DFT results

formula; system; theory; remark; result
glassy Al50N50; nickel-for-aluminum substitution (NiAl); HSE; "this method missed its lab check in oxides; a learned potential made the glass"; "standard deviation over sites of the vertical level above valence band (charge 0 to -1) 0.40 eV; standard deviation over sites of the vertical level above valence band (charge -2 to -1) 0.62 eV"
glassy W25O75; molybdenum-for-tungsten substitution (MoW); HSE; "this method missed its lab check; a learned potential made the glass; only 2 of 6 sites gave a value"; standard deviation over sites of the vertical level above valence band (charge -2 to -1) 0.25 eV
amorphous Si3N4; V on Si's site; HSE; "this method missed its lab check in oxides; a learned potential made the glass"; "standard deviation over sites of the vertical level above valence band (charge +1 to 0) 0.65 eV; standard deviation over sites of the vertical level above valence band (charge 0 to -1) 0.58 eV; standard deviation over sites of the vertical level above valence band (charge -1 to 0) 0.26 eV"
glassy Si36.36O45.45N18.18; iridium-for-silicon substitution (IrSi); HSE; "this method missed its lab check in oxides; a learned potential made the glass; HSE06 spreads holes too much in silica; often inside a band"; "standard deviation over sites of the vertical level above valence band (charge 0 to +1) 0.49 eV; standard deviation over sites of the vertical level above valence band (charge -1 to -2) 0.67 eV"